Simulation summary

HSE06 hybrid DFT gives rhombohedral TmOCl (R-3m) (remark: 4f levels left out) a calculated minimum vertical gap between the valence and conduction bands of 6.47 eV.
HSE06 hybrid DFT predicts that rock-salt YbS (Fm-3m) has a calculated minimum vertical gap between the valence and conduction bands of 0.87 eV.